First-principles data

Crystal & Space group & Functional & Average DOS within approximately ±0.2 eV of the Fermi level [states/eV per atom] \\
\hline
W2Si3Ge & Amm2 & rSCAN & 0.084 \\
CsCl-type SiRu & Pm-3m & PBEsol & 0.146 \\